When Hg$_{2}$MgTe$_{3}$ (Imm2, #44) (under 6 GPa) is calculated with DD-RSH-CAM, the calculated min. direct gap is 1.573 eV.